| Crystal | Symmetry | Theory | Remark | Maximum zone-center phonon frequency (no LO-TO splitting) [cm^-1] |
|---|---|---|---|---|
| TiIr2Al5 | I4/mmm | PBEsol | without LO-TO splitting | 364 |
| Co4GeLa2Sb3 | P-4m2, no. 115 | PBEsol | without LO-TO splitting | 273 |
| AlNbO4 | P21212, no. 18 | optPBE-vdW | without LO-TO splitting | 803 |
| C4H5N3Se | P-1 | r2SCAN+D3(BJ) | without LO-TO splitting | 3265 |
| Mg3Si2Y3Zn | P-62m, no. 189 | PET-MAD-S 1.6 (machine-learned potential) | without LO-TO splitting | 298 |
| Ir3La4Zn | Pmm2, no. 25 | PET-OMat-S (machine-learned potential) | without LO-TO splitting | 183 |
| Ag2FeNi | P4mm, no. 99 | PET-OMat-S (machine-learned potential) | without LO-TO splitting | 232 |
| Co2InTi2 | P4/mbm, no. 127 | MACE-MPA-0 (machine-learned potential) | without LO-TO splitting | 250 |
| HgKRbTe | F-43m, no. 216 | optB88-vdW | without LO-TO splitting | 106 |
| ordered InSnSb0.25P0.75 | P-43m, no. 215 | PET-OMAD-S (machine-learned potential) | without LO-TO splitting | 149 |
| CuTe2Tl | P-4m2, no. 115 | WC | without LO-TO splitting | 178 |
| SbTa5 | Cmmm, no. 65 | SevenNet-l3i5 (machine-learned potential) | doubtful: it relaxed to a cell whose proportions differ from the given one's by over 8%; without LO-TO splitting | 163 |